We ran PET-OMat-S (machine-learned potential) on SrSnO3 (space group Imma) (+2.4% uniaxial strain along [100], other dimensions held) and found that its energy relative to the unstrained cell is 5.747 meV/atom and its uniaxial stress, positive in tension is 5.435 GPa.

When trigonal CdHgSSe (space group P3m1, #156) (ε_[11$\bar{2}$0] = +0.75%, uniaxial) is calculated with Stillinger-Weber (force field), the energy relative to the unstrained cell is 0.348 meV/atom and the uniaxial stress, positive in tension is 0.563 GPa.

We ran DFT (PBE) on CaBe2Ge2-type SrPt$_{2}$As$_{2}$ (ε_[100] = -0.75%, uniaxial) and found that its energy relative to the unstrained cell is 0.253 meV/atom and its uniaxial stress, positive in tension is -0.465 GPa.

When PbZrO3 (space group P4mm) (-1.5% biaxial strain in the (001) plane) is calculated with DFT (PBE), the energy relative to the unstrained cell is 3.709 meV/atom and the mean in-plane stress, positive in tension is -2.422 GPa.

We ran PET-MAD-S 1.6 (machine-learned potential) on trigonal InGaPSb (space group P3m1, #156) (+2% isotropic strain within the (0001) plane) and found that its energy relative to the unstrained cell is 6.453 meV/atom and its mean in-plane stress, positive in tension is 1.820 GPa.

We ran MACE-MPA-0 (machine-learned potential) on trigonal Au$_{3}$Cu$_{5}$Sb$_{8}$ (space group P$\bar{3}$m1, #164) (+2% (0001) biaxial strain, out-of-plane dimension fixed) and found that its energy relative to the unstrained cell is 8.997 meV/atom and its mean in-plane stress, positive in tension is 3.174 GPa.

When orthorhombic WGeSi (space group Cmmm, #65) (+1.2% isotropic strain within the (001) plane) is calculated with SevenNet-l3i5 (machine-learned potential), the energy relative to the unstrained cell is 5.490 meV/atom and the mean in-plane stress, positive in tension is 4.864 GPa.

We ran SevenNet-0 (machine-learned potential) on orthorhombic ordered Ta$_{0.5}$Nb$_{0.5}$P (space group Pmm2, #25) ([001]–[010] shear strain: +3.6%) and found that its energy relative to the unstrained cell is 6.383 meV/atom and its shear stress is 3.533 GPa.

When rhombohedral CdMgSTe (space group R3m, #160) (+1% isotropic strain within the (10$\bar{1}$0) plane) is calculated with DFT (PBE), the energy relative to the unstrained cell is 1.072 meV/atom and the mean in-plane stress, positive in tension is 0.660 GPa.

We ran SevenNet-0 (machine-learned potential) on monoclinic Ti$_{3}$MoSi$_{2}$C$_{6}$ (space group C2, #5) (+2% isotropic strain within the (001) plane) and found that its energy relative to the unstrained cell is 4.855 meV/atom and its mean in-plane stress, positive in tension is 3.124 GPa.

When orthorhombic nickel digermanide (NiGe$_{2}$) (space group Cmce, #64) (+1% isotropic strain within the (001) plane) is calculated with DFT (PBEsol) (remark: doubtful), the energy relative to the unstrained cell is 2.036 meV/atom.

We ran DFT (PBE) on a sheet of TaInPCl (biaxial strain ε$_{∥}$ = -1.5%) and found that its energy relative to the unstrained cell is 5.233 meV/atom and its mean in-plane stress, positive in tension is -2.341 N/m.